DFT results

According to GGA-PBE, a Sn atom occupying a Ga lattice site in L12 Ni₃Ga (sublattice concentration 1/8) has a unit-cell parameter a of 3.605 Å, an average distance from the dopant site to its 12 nearest neighbors of 2.604 Å and an atomic volume change ΔΩ/Ω0 of 1.701 %.
According to PET-OMat-S+D3(BJ) (machine-learned potential), Bi₄AsTeSe₃Br [Cm] has a B0 of 28 GPa.